At the r2SCAN-D4//ωB97X-D3(BJ) level, gaseous Ni(OH)(dmamp) (name: (1-dimethylamino-2-methyl-2-propoxo)(hydroxo)nickel) (remark: the singlet is spin-contaminated, so the true gap is probably about twice this) shows an electronic energy of the singlet relative to the triplet of 0.52 eV.
According to r2SCAN-D4//ωB97X-D3(BJ), gaseous V(SMe)4⁻ (triplet, anion of: tetrakis(methanethiolato)vanadium) (remark: the singlet is spin-contaminated, so the true gap is probably about twice this) has an electronic energy of the singlet relative to the triplet of 0.43 eV.